Computed values

Compound & Symmetry & Theory & Largest lasting moment of a d shell in the paramagnet [μB] & Largest instantaneous moment of a d shell [μB] & Mass enhancement of the quasiparticles \\
\hline
VMo$_{3}$Se$_{6}$Te$_{2}$ & No. 156 & PBEsol+DMFT & 0.686 & 1.953 & 1.616 \\